First-principles data

compound, space group, system, theory, remark, result
Y3GaO, Cmcm, "Si substituting for Ga, 1 in 6", r2SCAN, -, average DOS within approximately ±0.4 eV of the Fermi level 0.681 states/eV per atom
Pt5Se8Te2, "P3m1, no. 156", -, HSE06+D3(BJ), -, average DOS within approximately ±0.4 eV of the Fermi level 0.238 states/eV per atom
A15 Mo3Ge, "Pm-3n, no. 223", "In incorporated on the Mo sublattice (InMo), substituted fraction x = 1/24", HISS, -, average DOS within approximately ±0.4 eV of the Fermi level 0.390 states/eV per atom
NbPd2, Immm, -, r2SCAN+SOC, -, average DOS within approximately ±0.4 eV of the Fermi level 0.604 states/eV per atom
rutile-type iridium dioxide, -, "Zn incorporated on the Ir sublattice (ZnIr), substituted fraction x = 1/8", optB88-vdW, -, average DOS within approximately ±0.4 eV of the Fermi level 0.475 states/eV per atom
TaWMo4Al2, "R-3m, no. 166", -, AM05, -, average DOS within approximately ±0.4 eV of the Fermi level 0.947 states/eV per atom
YHfPt6, "P4/mmm, no. 123", -, PBEsol, -, average DOS within approximately ±0.4 eV of the Fermi level 0.487 states/eV per atom
Ti5Ru4Zn, "P4/mmm, no. 123", -, HISS, -, average DOS within approximately ±0.4 eV of the Fermi level 0.187 states/eV per atom
WTi2C2Si, P63/mmc, "Ga substituting for Si, 1 in 8", HSE12s, -, average DOS within approximately ±0.4 eV of the Fermi level 0.358 states/eV per atom
Ti2Si2MoC5, "R3m, no. 160", "Sb incorporated on the Si sublattice (SbSi) (site 2 of 2), substituted fraction x = 1/8", r2SCAN+D3(BJ)-ATM, -, average DOS within approximately ±0.4 eV of the Fermi level 0.299 states/eV per atom
Ni5InTe, "P4/mmm, no. 123", -, r2SCAN, -, average DOS within approximately ±0.4 eV of the Fermi level 0.591 states/eV per atom
Ge7Si4C, "Cm, no. 8", "neutral Si-on-Ge antisite defect (SiGe) (site 5 of 7), cell size N_atoms = 36", GFN1-xTB (tight binding), -, average DOS within approximately ±0.4 eV of the Fermi level 0.124 states/eV per atom
Rh4InSe8, "I-4m2, no. 119", "S incorporated on the Se sublattice (SSe) (4-fold site), substituted fraction x = 1/16", HISS, -, average DOS within approximately ±0.4 eV of the Fermi level 0.421 states/eV per atom
NiGaSn, "F-43m, no. 216", "neutral Ni vacancy (VNi), cell size N_atoms = 24", LDA, -, average DOS within approximately ±0.4 eV of the Fermi level 0.388 states/eV per atom
HfZrTi2N4, "R-3m, no. 166", "Ta incorporated on the Hf sublattice (TaHf), substituted fraction x = 1/4", r2SCAN, -, average DOS within approximately ±0.4 eV of the Fermi level 0.383 states/eV per atom
LiSr3IrO6, "R-3c, no. 167", -, HSE06, -, average DOS within approximately ±0.4 eV of the Fermi level 0.028 states/eV per atom; spin polarization ratio near the Fermi energy -99.24 %; maximum local spin moment 1.046 Bohr magnetons
CaCu2Zn2, "I4/mmm, no. 139", "Ga incorporated on the Zn sublattice (GaZn), substituted fraction x = 1/10", HSE06, -, average DOS within approximately ±0.4 eV of the Fermi level 0.368 states/eV per atom
Ti2HfCN2, "P-3m1, no. 164", -, HISS, -, average DOS within approximately ±0.4 eV of the Fermi level 0.252 states/eV per atom
Mg3Pd4In2, "P-3m1, no. 164", "neutral Pd-on-In antisite defect (PdIn), cell size N_atoms = 36", PBEsol, -, average DOS within approximately ±0.4 eV of the Fermi level 0.367 states/eV per atom
Mg2Rh5GaB2, P4/mbm, "Cd substituting for Ga, 1 in 4", r2SCAN, -, average DOS within approximately ±0.4 eV of the Fermi level 0.286 states/eV per atom
MgHfPtZn, F-43m, -, PBEsol, -, average DOS within approximately ±0.4 eV of the Fermi level 0.412 states/eV per atom
SnGe3, "R-3m, no. 166", -, HSE06, -, average DOS within approximately ±0.4 eV of the Fermi level 0.043 states/eV per atom
La2Y2Al3Ga, "P-4m2, no. 115", -, HSE06, -, average DOS within approximately ±0.4 eV of the Fermi level 0.302 states/eV per atom
TiPt2Al, P4/mmm, "neutral Ti vacancy, 32-atom cell", LDA, -, average DOS within approximately ±0.4 eV of the Fermi level 0.709 states/eV per atom
ScHfTe4, P2/m, "Ti substituting for Hf, 1 in 4", r2SCAN+SOC, -, average DOS within approximately ±0.4 eV of the Fermi level 0.372 states/eV per atom
Ir2CoNi, "I4/mmm, no. 139", "Pt incorporated on the Ni sublattice (PtNi), substituted fraction x = 1/8", r2SCAN+rVV10, -, average DOS within approximately ±0.4 eV of the Fermi level 0.995 states/eV per atom; spin polarization ratio near the Fermi energy 8.31 %; total spin moment per cell 32.17 Bohr magnetons; maximum local spin moment 2.191 Bohr magnetons
SrCa3Zn, "Cm, no. 8", -, r2SCAN+SOC, -, average DOS within approximately ±0.4 eV of the Fermi level 1.036 states/eV per atom
Ge3Te4, R-3m, "Pb substituting for Ge (site 1 of 2), 1 in 12", rVV10, -, average DOS within approximately ±0.4 eV of the Fermi level 0.642 states/eV per atom
TaRu3IrCo3, "P-4m2, no. 115", "neutral Ta-on-Co antisite defect (TaCo) (next to 2 Co, 2 Ir, 6 Ru and 2 Ta), cell size N_atoms = 32", PBEsol, -, average DOS within approximately ±0.4 eV of the Fermi level 1.148 states/eV per atom
full-Heusler MnCo2Ge, -, "Sn incorporated on the Co sublattice (SnCo), substituted fraction x = 1/16", PBEsol, -, average DOS within approximately ±0.4 eV of the Fermi level 0.431 states/eV per atom; spin polarization ratio near the Fermi energy 34.69 %; total spin moment per cell 41 Bohr magnetons; maximum local spin moment 3.103 Bohr magnetons
AuSn4Sb3, "Pmn21, no. 31", "neutral Sn vacancy (VSn) (site 2 of 3), cell size N_atoms = 32", HSE06, doubtful: a label or description may not fit the structure that was computed, average DOS within approximately ±0.4 eV of the Fermi level 0.278 states/eV per atom
W3B2, P4/mbm, "P substituting for B, 1 in 12", HSE06, -, average DOS within approximately ±0.4 eV of the Fermi level 0.378 states/eV per atom